Computed values

1. orthorhombic Hg3S4Se2Zn3 (Pmm2, #25), Sb on the S site (site 1 of 4), 1 in 8: HSE06 (remark: doubtful) net spin moment of the cell 1 μB
2. tetragonal GeLa2MoO8 (I-4, #82), neutral vacant La site (site 2 of 2), 24-atom cell: r²SCAN net spin moment of the cell 3 μB, largest spin moment on one atom 0.612 μB
3. rhombohedral Be2MgS5Zn2 (R3m, #160), Ga on the Zn site (site 2 of 2), 1 in 6: r2SCAN+D4 net spin moment of the cell 1 μB, largest spin moment on one atom 0.255 μB
4. cadmoselite (cadmium selenide), Mn on the Cd site, 1 in 18: TASK net spin moment of the cell 5.007 μB, largest spin moment on one atom 4.532 μB
5. monoclinic Cs4Fe2O5 (C2/c, #15), Mg on the Fe site, 1 in 8: r2SCAN+rVV10 (remark: not the ground state) net spin moment of the cell 34 μB, largest spin moment on one atom 3.731 μB
6. cubic Ga2In6O8Pt (Fm-3m, #225), Hg on the In site, 1 in 12: PBEsol net spin moment of the cell 1 μB, largest spin moment on one atom 0.042 μB
7. 2H-molybdenum diselenide, Y on the Mo site, 1 in 8: r2SCAN+D3(BJ) (remark: doubtful: the moment doesn't fit the electron count, so bands are partly filled on this k-mesh) net spin moment of the cell 2.858 μB, largest spin moment on one atom 0.624 μB
8. orthorhombic H8KN3 (C222_1, #20), neutral vacant H site (site 1 of 4), 48-atom cell: r2SCAN+D3(BJ) net spin moment of the cell 1 μB, largest spin moment on one atom 0.297 μB